Computed values

At the PET-OMat-S (machine-learned potential) level, Ga5 Pt1 Zr1 (space group P4/mmm) shows a K0 of 103 GPa.
At the PBEsol level, As2 Ba1 (space group C2/c) shows a K0 of 47 GPa.
At the PET-OMAD-S (machine-learned potential) level, AgCuTl2S4 (space group I-4) shows a K0 of 61 GPa.
At the PET-OMat-S (machine-learned potential) level, Y2SeS2 (space group C2/m) shows a K0 of 47 GPa.
At the PET-MAD-S 1.6 (machine-learned potential) level, Cd4 Hg1 S4 Se1 (space group R3m) shows a K0 of 57 GPa.
At the MACE-MPA-0 (machine-learned potential) level, Li1 S1 Sb1 (space group P2₁/m) shows a K0 of 23 GPa.
According to EAM (force field), Pt2 Ti1 (space group Cmcm) has a K0 of 208 GPa.
At the PBEsol level, As1 Au1 Ca2 (space group R3m) shows a K0 of 40 GPa.
According to MACE-MPA-0+D3(BJ) (machine-learned potential), KBiSe2 (space group R3m) has a K0 of 38 GPa.
At the SevenNet-0 (machine-learned potential) level, Cu1 W7 (space group C2/m) shows a K0 of 294 GPa.
At the PBEsol level, Ag1 As2 Ba2 Ni1 (space group P6̄m2) shows a K0 of 60 GPa.
According to PET-OMat-S (machine-learned potential), Te1 Y5 (space group P4/mmm) has a K0 of 42 GPa.
According to HSE06, Pt4Zn3Al (space group I4/mmm) has a K0 of 191 GPa.
At the rVV10 level, TiSn2SSe5 (space group P3m1) shows a K0 of 36 GPa.
According to PBEsol, Al2 As5 Ga2 In1 (space group Imm2) has a K0 of 67 GPa.
According to MACE-MPA-0 (machine-learned potential), Rb3Cr3Se5S (space group Cm) has a K0 of 45 GPa.